Computed values

Crystal  Space group  System  Theory  Result
CsCuHfSe3  Cmcm  elements: metals  r2SCAN meta-GGA  formation energy of the most stable exchange antisite pair 1.97 eV
KYZrO4  Pbcm  -  r2SCAN meta-GGA  mass per unit volume 4.44 g/cm^3; energy above the lowest-energy combination of other phases 38 meV per atom; cohesive energy per atom 6.47 eV atom⁻¹